Simulation summary

OH-terminated amorphous SiO2 (4.1 OH nm⁻²), reaction O-H* + Ru(EtCp)2 → O-Ru(EtCp)* + EtCpH (Ru(EtCp)2 = bis(ethylcyclopentadienyl)ruthenium) at a full inhibitor layer of benzotriazole (bound by benzotriazole + OH* → C6H4N3* + H2O; 2.1 per nm²), cell footprint 1.45 nm² | r2SCAN+rVV10 (remark: an unconfirmed saddle; one patch of a glass that a learned potential made; the slab has a lower form) | Bader charge of the reacting O atom at the transition state: -1.44 e | Bader charge of the reacting H atom at the transition state: 0.43 e | Bader charge of the reacting Ru atom at the transition state: 0.78 e | Bader charge of the reacting C atom at the transition state: -0.20 e